Simulation summary

r2SCAN meta-GGA predicts that tin on the phosphorus site (Sn_P) in InP (indium(III) phosphide) (charge state -1) has a distance between Sn and its 4 nearest In neighbours of 2.70 angstrom and a Sn–In stretching force constant for the 4 nearest In neighbors of 7.5 eV/Å².